First-principles data

[LDA] Hf2MoPt (Fm-3m, #225), Ag(Pt) center, substituted fraction x = 1/8: density of states within about 0.4 eV of the Fermi energy = 0.476 states/eV per atom
[HSE06] LaZnGe (Cmcm, #63): density of states within about 0.4 eV of the Fermi energy = 0.503 states/eV per atom
[r²SCAN] Ta4FeZn (P4/mcc, #124), neutral V(Fe) center, supercell of 24 atoms: mean radial displacement of the defect's first coordination shell (positive outward) = -0.048 Å, maximum displacement of a host atom from its unrelaxed position = 0.076 Å
[HSE06] Ca3Pt4Ga4 (I-42m, #121): density of states within about 0.4 eV of the Fermi energy = 0.265 states/eV per atom